1. GdY₂Rh₂PdTl₃ (Amm2): DFT (r2SCAN) magnetisation 0.43 T, spin polarisation at Fermi level 6 %
2. Sc₄Co₃Sb₄ (Pm): DFT (r2SCAN) magnetisation 0.15 T, spin polarisation at Fermi level -57 %
3. AgCuNi₂F₈ (Cmmm): r2SCAN+U magnetisation 0.16 T, spin polarisation at Fermi level 100 %
4. Tl₃CrSe₄ (I-43m): r2SCAN+rVV10 magnetisation 0.052 T, spin polarisation at Fermi level 100 %
5. Na₂YF₆ (P-62m): DFT (r2SCAN) magnetisation 0.11 T, spin polarisation at Fermi level -100 %
6. Y4AgZn (P4/mmm): DFT (r2SCAN) magnetisation 0.16 T, spin polarisation at Fermi level 14 %
7. SrScSn (Pnma): DFT (r2SCAN) magnetisation 0.13 T, spin polarisation at Fermi level 99 %
8. KTl₂UBr₆ (R3): r2SCAN+U magnetisation 0.087 T
9. FeCo₇ (Cmmm): DFT (r2SCAN) magnetisation 2.08 T, spin polarisation at Fermi level -55 %
10. Mn5Cr4O12 (P-1): r2SCAN+U magnetisation 0.20 T
11. K₃EuV₂O₈ (P2₁/m): DFT (r2SCAN) magnetisation 0.32 T
12. TlCaUBr₆ (P-31c): r2SCAN+U magnetisation 0.10 T